Q: What does DFT-r2SCAN give for the Σ87 (11 -7 2)[11-2] symmetric tilt grain boundary in bcc W (remark: not checked against measurements)?
A: The work of separation to the crystal's plain, relaxed faces is 4.90 J/m² and the work of cleaving the perfect crystal on the boundary's planes is 7.79 J/m².

Q: What does DFT-r2SCAN give for the Σ3 (11-1)/(-1-15)[1-10] asymmetric tilt grain boundary in bcc Ta (remark: not checked against measurements)?
A: The work of separation to the crystal's plain, relaxed faces is 5.23 J/m² and the work of cleaving the perfect crystal on the boundary's planes is 5.82 J/m².